Simulation summary

crystal & space group & system & theory & average nearest-neighbor distance [angstrom] & vertical distance between the top and bottom atoms [angstrom] & lattice parameter a [angstrom] & b [angstrom] \\
\hline
ordered W$_{0.5}$Mo$_{0.5}$SSe & Cm & atomically thin sheet, layer number N = 1 & PBE+D3(BJ) & 2.444 & 3.465 & 3.222 & 11.14 \\